Formula  Functional  First-electron trap depth [eV]  First-electron lattice relaxation energy E_rel [eV]  Effective Hubbard U of the defect [eV]  Binding energy E_bind [eV]
HfO2 with a vacant 4-coordinated lattice site at Δμ(O) = −3 eV  VASP (PBEsol, Makov-Payne)  1.83  1.11  0.350  0.000